First-principles data

HSE run on ZrGa2Al3, (001) film, about 12 Å thick (on the ordered crystal's own axes), with Zn for the outermost Al finished: electron work function = 4.4 eV
HSE run on (0 1 0)-oriented Pd₅CuGa₆ surface (space group Cmmm), t_film = 6.5 Å finished: calculated E_gap = 0.0 eV
HSE run on (0001)-oriented hexagonal close-packed Ba surface, t_film = 3.6 Å finished: electron work function = 2.1 eV; vs expt.: Ba (Im-3m): work function 2.48 eV (polycrystal, photoelectric)
LDA run on NbCo2Ni2Ag (space group Imm2) (remark: doubtful) finished: ΔE_f = -0.1 eV atom⁻¹
BEEF-vdW run on (1 0 0)-oriented KMnCl₃ surface (space group P4/mbm), t_film = 10.3 Å (remark: not the ground state) finished: IP = 5.8 eV
r²SCAN run on La3Rh2In3 (space group P-62m), (10-10) surface, 19.8 Å film finished: surface energy = 1.0 J/m²
r2SCAN-L run on LaFeCN (space group P4/nmm), Co_Fe defect, 1 in every 8 substituted finished: mean density of states in a window of roughly ±0.4 eV centred on E_F = 0.369 states/eV per atom
PET-OMat-S (machine-learned potential) run on SrCu3Si2 (space group P63/mmc), Ge substituting for Si, 1 in 12 finished: substitutional energy = -0.1 eV